Computed values

Compound  Symmetry  Method  Enthalpy of formation [eV atom⁻¹]
BaY₂S₄  Pnma  DFT-HSE06  -2.4
CsRb2Bi  Fm-3m  r2SCAN+rVV10  -0.5
KAl₂PS₆  I422  DFT-r2SCAN  -1.0
HfSnO₃  R-3c  r2SCAN+rVV10  -2.7
FeScO₂(OH)₂  P2₁  DFT-r2SCAN  -2.1
AuInGa  P4/nmm  DFT-r2SCAN  -0.3
NaBa₂O  Cmme  DFT-HSE06  -1.4
VW4Re4  I4/mmm  DFT-r2SCAN  0.0